At the DFT-r2SCAN level, Zr2Ir3Ga (P63/mmc) shows a V/N of 17 Å³ per atom.
At the DFT-r2SCAN level, Fe5Pt4 (I4/mmm) shows an ε′(633 nm) of -2.1 and an ε″(633 nm) of 31.
According to r2SCAN+rVV10, NaAgSn2Br6 (R3) has a mean net atomic charge of Na from Bader analysis of 0.87 e, a mean net atomic charge of Ag from Bader analysis of 0.54 e, a mean net atomic charge of Sn from Bader analysis of 1.20 e and a mean net atomic charge of Br from Bader analysis of -0.63 e.
According to r2SCAN+rVV10, ThSe3 (P21/m) has an in-plane me* of 0.33 mₑ, a me* (DOS) of 1.3 mₑ, an effective DOS Nc (T = 300 K) of 3.7e+19 cm^-3, a spacing of the two lowest CBs of 0.21 eV, a hole effective mass mh* of 2.6 mₑ and a hole effective mass parallel to the layers of 1.9 mₑ.